Q: What does hybrid DFT (HSE06) give for Cd4Hg2SSe5 (Cm)?
A: The calculated largest spacing between adjacent energy levels near the Fermi level is 1.004 eV and the calculated E_LUMO − E_HOMO is 1.004 eV.

Task: estimate the PBE+D3(BJ) result for an As_Se center (next to 3 Mo) in MoWS3Se (P3m1) (1 in 6).
Answer: substitutional energy 1.50 eV

Task: estimate the DFT (r2SCAN) result for a nanosheet of PtSeTe.
Answer: electron band mass 0.90 m_e

Task: estimate the MACE-MPA-0 (machine-learned potential) result for CdZnAl4O8 (C2/m).
Answer: bulk modulus 186 GPa

Task: estimate the DFT (LDA) result for the (100) surface of TiPdSi2 (Pmn21) (5.9 Å film).
Answer: mean density of states in a window of roughly ±0.2 eV centred on EF 0.670 states/eV per atom

Q: What does PET-OMAD-S (machine-learned potential) give for ZrNb3 (Cmmm)?
A: The atomic volume is 18.5 Å³ per atom.

Q: What does DFT-PBEsol give for a V_Ta⁰ center in TaNbP2 (Imm2) (36-atom cell, from the pure elements) (remark: doubtful)?
A: The defect formation enthalpy ΔHf is 4.65 eV.

Task: estimate the DFT-PBEsol result for WMoSi4 (100) (Cmmm) (9.0 Å film).
Answer: specific surface energy 2.49 J/m2

Q: What does SevenNet-0 (machine-learned potential) give for SrNi2As2 (I4/mmm)?
A: The formation energy is -0.68 eV per atom.

Task: estimate the DFT (r2SCAN) result for PdNiSi2 (010) (Pmmn) (9.9 Å film).
Answer: specific surface energy 1.35 J/m2

Task: estimate the DFT-PBEsol result for a Ga_Al center in TaOs2Al (Fm-3m) (1 in 8).
Answer: substitutional energy 0.90 eV

Q: What does DFT (LDA) give for HfZr4CN4 (C2/m)?
A: The mean density of states in a window of roughly ±0.4 eV centred on EF is 0.281 states/eV per atom.

Task: estimate the DFT-PBEsol result for PdGa5 (I4/mcm) (remark: doubtful).
Answer: mean density of states in a window of roughly ±0.4 eV centred on EF 0.244 states/eV per atom

Q: What does DFT-PBEsol give for MgH2MoO5 (P-1) (remark: doubtful)?
A: The direction-averaged hole mass mh (harmonic mean) is 5.091 m_e.

Task: estimate the RPBE+D3 result for beta-BeO (001) (6.7 Å film).
Answer: valence band maximum below the vacuum level 6.46 eV

Task: estimate the optB88-vdW result for a nanosheet of InSe (R3m) (1 layer).
Answer: calculated minimum vertical band gap 1.669 eV
When bulk InSe (rhombohedral, R3m) is measured, the smallest direct gap is 1.35 eV.